DFT results

With HSE06, we obtain for the (0001) facet of MnPt3Sb8 (space group R-3) (t_film = 7.4 Å) (remark: not the ground state) a near-Fermi-level density of states (DOS, window half-width ≈ 0.2 eV) of 0.433 states/eV per atom, a spin polarization P close to the Fermi level of -6.71 % and a max. atomic spin moment m_s of 3.560 Bohr magnetons.
With PBEsol, we obtain for the (110) facet of Cs2TcBr6 (space group Fm-3m) (t_film = 7.4 Å) a near-Fermi-level density of states (DOS, window half-width ≈ 0.2 eV) of 1.520 states/eV per atom.
Calculations on the (100) facet of Zr2Ni2Sn (space group P4_2/mnm) (t_film = 10.5 Å) with SOGGA yield a near-Fermi-level density of states (DOS, window half-width ≈ 0.2 eV) of 0.760 states/eV per atom.
With r2SCAN+rVV10, we obtain for Ge2C (space group I4_1/amd) a near-Fermi-level density of states (DOS, window half-width ≈ 0.2 eV) of 0.099 states/eV per atom.